Computed values

PBEsol predicts that Mn2FeNi2 (C2/m) has an average nearest-neighbor distance around Ni (CN = 12) of 2.475 angstrom.

r²SCAN gives Cu2Ni5 (C2/m) an average nearest-neighbor distance around Ni (CN = 12) of 2.476 angstrom.

PBEsol predicts that Mn6Fe6CoNi2 (Cm) (remark: doubtful) has an average nearest-neighbor distance around Ni (CN = 12) of 2.453 angstrom and an average nearest-neighbor distance around Co (CN = 12) of 2.450 angstrom.

PBEsol predicts that Y2NiPdAs2 (Pmc21) has an average nearest-neighbor distance around Ni (CN = 12) of 3.066 angstrom.

r²SCAN predicts that VCo3Ni2 (C2/m) (remark: doubtful) has an average nearest-neighbor distance around Ni (CN = 12) of 2.495 angstrom and an average nearest-neighbor distance around Co (CN = 12) of 2.498 angstrom.

r²SCAN predicts that Ni2Co8Pt (C2/m) has an average nearest-neighbor distance around Ni (CN = 12) of 2.483 angstrom.

PBEsol gives Ni4PdAg3 (Fmmm) an average nearest-neighbor distance around Ni (CN = 12) of 2.655 angstrom.